crystal & system & method & remark & result \\
\hline
Si(111)(2×2) + 2.6 Cl/nm², adsorbed on the bare adatom–rest-atom surface & reaction 1/2 Cl2(g) → Cl(surface), cell area 1.53 nm² & r2SCAN+rVV10 & this method missed its lab check on metals; a rebuilt layer, which a real surface needn't reach & mean ΔE_rxn from zero up to this coverage -2.90 eV; average reaction energy from 1.3 per nm² to this coverage -3.01 eV \\
Rh(111) slab, initially bare, with Br surface coverage of 4.0 atoms per square nanometre & reaction HBr(g) → Br(surface) + 1/2 H2(g), cell area 0.75 nm² & r2SCAN+rVV10 & this method missed its lab check; r2SCAN+rVV10's magnetism here may be an artefact & mean ΔE_rxn from zero up to this coverage -1.88 eV \\
W(110) slab, initially bare, with N surface coverage of 3.5 atoms per square nanometre & reaction NH3(g) → N(surface) + 3/2 H2(g), cell area 0.85 nm² & RPBE//r2SCAN+rVV10 & r2SCAN+rVV10 missed its lab check & mean ΔE_rxn from zero up to this coverage -0.85 eV \\
clean TiO2-terminated tetragonal SrTiO3(001) surface after substitution of 0.8 O nm⁻² by 2 Cl each & reaction O(surface) + 2 HCl(g) → 2 Cl(surface) + H2O(g), cell area 1.21 nm² & RPBE//r2SCAN+rVV10 & not checked against measurements & mean ΔE_rxn from zero up to this coverage -1.53 eV \\
Pd(111) slab, initially bare, with Br surface coverage of 11.4 atoms per square nanometre & reaction Br(g) → Br(surface), cell area 0.79 nm² & rev-vdW-DF2//r2SCAN+rVV10 & r2SCAN+rVV10 missed its lab check; a rebuilt layer, which a real surface needn't reach; its electronic state is in doubt; r2SCAN+rVV10's magnetism here may be an artefact & mean ΔE_rxn from zero up to this coverage -2.38 eV \\
Mo(100) slab, initially bare, with Br surface coverage of 2.5 atoms per square nanometre & reaction HBr(g) → Br(surface) + 1/2 H2(g), cell area 0.79 nm² & RPBE//r2SCAN+rVV10 & r2SCAN+rVV10 missed its lab check; r2SCAN+rVV10's magnetism here may be an artefact & mean ΔE_rxn from zero up to this coverage -2.08 eV \\
initially bare Ta(110), after adsorbing 9.8 O per nm² & reaction 1/2 O2(g) → O(surface), 0.92 nm² cell & rev-vdW-DF2//r2SCAN+rVV10 & r2SCAN+rVV10 missed its lab check & mean ΔE_rxn from zero up to this coverage -4.88 eV; average reaction energy from 6.5 per nm² to this coverage -4.61 eV \\
C54-TiSi2(001), restructured from the clean surface, after adsorbing 3.8 O per nm² & reaction H2O(g) → O(surface) + H2(g), cell area 1.57 nm² & RPBE//r2SCAN+rVV10 & not checked against measurements; a rebuilt layer, which a real surface needn't reach & mean ΔE_rxn from zero up to this coverage -1.17 eV \\
initially bare GaAs(110) surface at HCl coverage of 6.7 nm⁻² & reaction HCl(g) → HCl(surface, split or whole), cell area 1.35 nm² & RPBE//r2SCAN+rVV10 & r2SCAN+rVV10 missed its lab check on metals; a rebuilt layer, which a real surface needn't reach & mean ΔE_rxn from zero up to this coverage -0.53 eV; average reaction energy from 4.4 per nm² to this coverage 0.03 eV \\
initially bare TiN(100), after adsorbing 8.4 S per nm² & reaction H2S(g) → S(surface) + H2(g), 0.71 nm² cell & RPBE//r2SCAN+rVV10 & not checked against measurements; a rebuilt layer, which a real surface needn't reach; the slab may be too thin & mean ΔE_rxn from zero up to this coverage -0.05 eV \\
initially bare ZrN(100), after adsorbing 4.8 Cl per nm² & reaction HCl(g) → Cl(surface) + 1/2 H2(g), 0.84 nm² cell & RPBE//r2SCAN+rVV10 & not checked against measurements & mean ΔE_rxn from zero up to this coverage -1.75 eV \\
initially unpassivated 4H-SiC(11-20) with 29.8 nm⁻² adsorbed O & reaction H2O(g) → O(surface) + H2(g), cell area 1.07 nm² & RPBE//r2SCAN+rVV10 & r2SCAN+rVV10 missed its lab check on metals; a rebuilt layer, which a real surface needn't reach & mean ΔE_rxn from zero up to this coverage -0.69 eV \\
initially bare Ir(100), after adsorbing 13.6 O per nm² & reaction 1/2 O2(g) → O(surface), 1.18 nm² cell & r2SCAN+rVV10 & this method missed its lab check & mean ΔE_rxn from zero up to this coverage -1.77 eV; average reaction energy from 10.2 per nm² to this coverage -1.36 eV \\